| Formula | Space group | Method | Result |
|---|---|---|---|
| SrAm₃V₄O₁₆ | P4̄m2 | r²SCAN | number of 2p electrons per oxygen atom in filled states 4.8; DOS-weighted average of E − E_F over occupied O 2p states -3.47 eV |
| Fe₂PaVO₈ | I4̄m2 | r2SCAN+U | number of 3d electrons per vanadium atom in filled states 2.8; centroid of the occupied V 3d PDOS (E_VBM = 0) -4.13 eV; number of 2p electrons per oxygen atom in filled states 4.8; centroid of the occupied O 2p PDOS (E_VBM = 0) -3.10 eV |
| Sr₃Mg₃Zn₈ | Immm | r²SCAN | number of 3d electrons per zinc atom in filled states 10; DOS-weighted average of E − E_F over occupied Zn 3d states -7.35 eV |
| YPt₂Ge₂ | C2/m | r²SCAN | number of 4d electrons per yttrium atom in filled states 2.0; DOS-weighted average of E − E_F over occupied Y 4d states -3.02 eV; number of 5d electrons per platinum atom in filled states 9.0; DOS-weighted average of E − E_F over occupied Pt 5d states -4.09 eV; number of 4s electrons per germanium atom in filled states 1.4; DOS-weighted average of E − E_F over occupied Ge 4s states -9.54 eV |
| NpSbSe₄ | C2/m | r2SCAN+rVV10 | number of 6d electrons per neptunium atom in filled states 2.3; number of 5f electrons per neptunium atom in filled states 3.9; DOS-weighted average of E − E_F over occupied Np 5f states -1.00 eV; number of 5s electrons per antimony atom in filled states 1.8; DOS-weighted average of E − E_F over occupied Sb 5s states -8.86 eV; number of 5p electrons per antimony atom in filled states 2.5 |
| BaCdPoO | P6₃mc | r2SCAN+rVV10 | number of 5p electrons per barium atom in filled states 5.9; centroid of the occupied Ba 5p PDOS (E_VBM = 0) -12.19 eV; number of 4d electrons per cadmium atom in filled states 9.9; centroid of the occupied Cd 4d PDOS (E_VBM = 0) -8.30 eV; number of 6p electrons per polonium atom in filled states 5.1; centroid of the occupied Po 6p PDOS (E_VBM = 0) -1.95 eV |
| AcRuPN | P4/nmm | r²SCAN | number of 6d electrons per actinium atom in filled states 1.7; DOS-weighted average of E − E_F over occupied Ac 6d states -3.60 eV; number of 5f electrons per actinium atom in filled states 0.4; DOS-weighted average of E − E_F over occupied Ac 5f states -3.87 eV; number of 4d electrons per ruthenium atom in filled states 7.4; DOS-weighted average of E − E_F over occupied Ru 4d states -3.09 eV |
| FeRu₄ZnGa₂ | P4/mmm | r²SCAN | number of 3d electrons per iron atom in filled states 6.4; DOS-weighted average of E − E_F over occupied Fe 3d states -3.48 eV; number of 4d electrons per ruthenium atom in filled states 7.5; DOS-weighted average of E − E_F over occupied Ru 4d states -2.25 eV; number of 3d electrons per zinc atom in filled states 9.9; DOS-weighted average of E − E_F over occupied Zn 3d states -7.04 eV |
| TiGa₂Al | I4/mmm | r²SCAN | number of 3d electrons per titanium atom in filled states 3.1; DOS-weighted average of E − E_F over occupied Ti 3d states -1.58 eV; number of 4s electrons per gallium atom in filled states 1.0; DOS-weighted average of E − E_F over occupied Ga 4s states -6.73 eV; number of 4p electrons per gallium atom in filled states 2.3; DOS-weighted average of E − E_F over occupied Ga 4p states -3.83 eV |
| RhPdSn₄ | P4/mmm | r²SCAN | number of 4d electrons per rhodium atom in filled states 8.5; DOS-weighted average of E − E_F over occupied Rh 4d states -2.74 eV; number of 4d electrons per palladium atom in filled states 9.3; DOS-weighted average of E − E_F over occupied Pd 4d states -3.88 eV; number of 5s electrons per tin atom in filled states 1.4; DOS-weighted average of E − E_F over occupied Sn 5s states -7.64 eV |
| Mo₂Pd₃ | I4/mmm | r²SCAN | number of 4d electrons per molybdenum atom in filled states 5.2; DOS-weighted average of E − E_F over occupied Mo 4d states -2.73 eV; number of 4d electrons per palladium atom in filled states 9.2; DOS-weighted average of E − E_F over occupied Pd 4d states -3.56 eV |
| NiMnP₂O₇ | C2 | r2SCAN+U | number of 2p electrons per oxygen atom in filled states 5.1; centroid of the occupied O 2p PDOS (E_VBM = 0) -4.19 eV |
| C₁₅H₁₅MnN₅O₄ | P1̄ | r2SCAN+rVV10 | number of 2p electrons per nitrogen atom in filled states 3.3; centroid of the occupied N 2p PDOS (E_VBM = 0) -5.82 eV; number of 1s electrons per hydrogen atom in filled states 0.6; centroid of the occupied H 1s PDOS (E_VBM = 0) -6.89 eV |
| ZrFe₄In | F4̄3m | r²SCAN | number of 4d electrons per zirconium atom in filled states 3.3; DOS-weighted average of E − E_F over occupied Zr 4d states -2.24 eV; number of 3d electrons per iron atom in filled states 6.7; DOS-weighted average of E − E_F over occupied Fe 3d states -2.40 eV; number of 5s electrons per indium atom in filled states 1.2; DOS-weighted average of E − E_F over occupied In 5s states -6.62 eV |
| SrMo₂O₅(SeO₃)₂ | P1̄ | r2SCAN+rVV10 | number of 4d electrons per molybdenum atom in filled states 3.4; centroid of the occupied Mo 4d PDOS (E_VBM = 0) -4.08 eV; number of 4p electrons per selenium atom in filled states 2.1; centroid of the occupied Se 4p PDOS (E_VBM = 0) -4.70 eV; number of 2p electrons per oxygen atom in filled states 4.8; centroid of the occupied O 2p PDOS (E_VBM = 0) -2.53 eV |
| Sc₂Mg₃Cu₄ | P3̄m1 | r²SCAN | number of 3d electrons per scandium atom in filled states 2.1; DOS-weighted average of E − E_F over occupied Sc 3d states -1.73 eV; number of 3d electrons per copper atom in filled states 9.8; DOS-weighted average of E − E_F over occupied Cu 3d states -3.20 eV |
| Gd₄IrCd | F4̄3m | r²SCAN | number of 4d electrons per cadmium atom in filled states 9.9; DOS-weighted average of E − E_F over occupied Cd 4d states -8.83 eV |
| C₂₀H₃₁N₈O₁₁V₃Zn₂ | P1 | r2SCAN+rVV10 | number of 3d electrons per zinc atom in filled states 9.9; centroid of the occupied Zn 3d PDOS (E_VBM = 0) -4.42 eV; number of 3d electrons per vanadium atom in filled states 3.0; centroid of the occupied V 3d PDOS (E_VBM = 0) -3.56 eV; number of 2p electrons per carbon atom in filled states 2.8; centroid of the occupied C 2p PDOS (E_VBM = 0) -4.93 eV |
| LaY₅In₃ | P6₃/mcm | r²SCAN | number of 5s electrons per indium atom in filled states 1.2; DOS-weighted average of E − E_F over occupied In 5s states -5.59 eV; number of 5p electrons per indium atom in filled states 2.6; DOS-weighted average of E − E_F over occupied In 5p states -1.55 eV |
| Ta₂Fe₅AlB₂ | P4/mbm | r²SCAN | number of 5d electrons per tantalum atom in filled states 3.9; DOS-weighted average of E − E_F over occupied Ta 5d states -3.08 eV; number of 3d electrons per iron atom in filled states 7.0; DOS-weighted average of E − E_F over occupied Fe 3d states -1.89 eV; number of 3p electrons per aluminum atom in filled states 2.4; DOS-weighted average of E − E_F over occupied Al 3p states -3.53 eV |
| BaSrTcO₄ | I4mm | r²SCAN | number of 5p electrons per barium atom in filled states 5.9; centroid of the occupied Ba 5p PDOS (E_VBM = 0) -11.87 eV; number of 4d electrons per technetium atom in filled states 4.8; centroid of the occupied Tc 4d PDOS (E_VBM = 0) -3.62 eV; number of 2p electrons per oxygen atom in filled states 5.1; centroid of the occupied O 2p PDOS (E_VBM = 0) -3.53 eV |
| C₁₁H₁₂N₂O₂ | P2₁ | r2SCAN+rVV10 | number of 2p electrons per carbon atom in filled states 2.7; centroid of the occupied C 2p PDOS (E_VBM = 0) -5.00 eV; number of 1s electrons per hydrogen atom in filled states 0.7; centroid of the occupied H 1s PDOS (E_VBM = 0) -5.92 eV; number of 2p electrons per oxygen atom in filled states 4.7; centroid of the occupied O 2p PDOS (E_VBM = 0) -3.35 eV |
| Ni2RhP | Cmcm | r²SCAN | number of 3d electrons per nickel atom in filled states 8.8; DOS-weighted average of E − E_F over occupied Ni 3d states -2.11 eV; number of 4d electrons per rhodium atom in filled states 8.3; DOS-weighted average of E − E_F over occupied Rh 4d states -2.66 eV; number of 3p electrons per phosphorus atom in filled states 3.6; DOS-weighted average of E − E_F over occupied P 3p states -6.06 eV |
| HfZrRuRh | F-43m | r²SCAN | number of 4d electrons per rhodium atom in filled states 8.3; DOS-weighted average of E − E_F over occupied Rh 4d states -3.50 eV |
| Ag₃VSe₂S₂ | Cmm2 | r2SCAN+rVV10 | number of 3p electrons per sulfur atom in filled states 4.7; centroid of the occupied S 3p PDOS (E_VBM = 0) -3.62 eV |
| Zr4CuAs | P4/mcc | r²SCAN | number of 4d electrons per zirconium atom in filled states 3.1; DOS-weighted average of E − E_F over occupied Zr 4d states -1.53 eV; number of 3d electrons per copper atom in filled states 9.6; DOS-weighted average of E − E_F over occupied Cu 3d states -3.48 eV; number of 4s electrons per arsenic atom in filled states 1.5; DOS-weighted average of E − E_F over occupied As 4s states -11.98 eV |
| Ca3Au4In2Ga2 | P-3m1 | r²SCAN | number of 4s electrons per gallium atom in filled states 1.5; DOS-weighted average of E − E_F over occupied Ga 4s states -6.19 eV; number of 4p electrons per gallium atom in filled states 2.8; DOS-weighted average of E − E_F over occupied Ga 4p states -2.29 eV |
| TaNb14Rh | P4/mmm | r²SCAN | number of 5d electrons per tantalum atom in filled states 3.9; DOS-weighted average of E − E_F over occupied Ta 5d states -1.71 eV; number of 4d electrons per niobium atom in filled states 4.2; DOS-weighted average of E − E_F over occupied Nb 4d states -1.72 eV; number of 4d electrons per rhodium atom in filled states 8.1; DOS-weighted average of E − E_F over occupied Rh 4d states -3.04 eV |
| Nb₂Ni₃Cu | P6₃/mmc | r²SCAN | number of 4d electrons per niobium atom in filled states 4.4; DOS-weighted average of E − E_F over occupied Nb 4d states -2.38 eV; number of 3d electrons per nickel atom in filled states 8.8; DOS-weighted average of E − E_F over occupied Ni 3d states -2.26 eV; number of 3d electrons per copper atom in filled states 9.6; DOS-weighted average of E − E_F over occupied Cu 3d states -3.50 eV |
| Na₃SrEu₂Sb₂As | Amm2 | r2SCAN+rVV10 | number of 5d electrons per europium atom in filled states 1.4; number of 4f electrons per europium atom in filled states 7.0; DOS-weighted average of E − E_F over occupied Eu 4f states -0.31 eV; number of 5s electrons per antimony atom in filled states 1.6; DOS-weighted average of E − E_F over occupied Sb 5s states -9.19 eV; number of 5p electrons per antimony atom in filled states 4.3 |
| MgPd₄Zn₂Sn | P4/mmm | r²SCAN | number of 5p electrons per tin atom in filled states 3.1; DOS-weighted average of E − E_F over occupied Sn 5p states -4.10 eV |
| Cs₆Au₅H | C2/m | r²SCAN | number of 5p electrons per cesium atom in filled states 6.0; centroid of the occupied Cs 5p PDOS (E_VBM = 0) -8.20 eV; number of 5d electrons per gold atom in filled states 10; centroid of the occupied Au 5d PDOS (E_VBM = 0) -1.84 eV; number of 1s electrons per hydrogen atom in filled states 1.6; centroid of the occupied H 1s PDOS (E_VBM = 0) -0.09 eV |